According to r²SCAN, tetragonal MgAg₃(1 0 0) in I4/mmm (4.1 Å film) (remark: doubtful: it includes the strain energy of another functional's geometry) has a surface energy γ of 1.0 J/m2.

According to HSE06, a sheet of MoSTe (remark: doubtful) has a VBM depth below vacuum of 6.3 eV.